Simulation summary

## PuRb₁₂O₇ [R3̄]
r²SCAN+rVV10 results
calculated band gap including spin-orbit coupling: 0.00 eV

## HfTaSnC [P-3m1]
r2SCAN results
L*: 74
colour parameter a*: 3
CIELAB yellow-blue coordinate b*: 2
CIE 1976 a,b chroma: 4

## Co2IrPt [R-3m]
r2SCAN results
heat of formation: 0.00 eV per atom

## Sn₃PdCa₂ [Cm]
r2SCAN results
mean interband ε″ (800–2500 nm): 32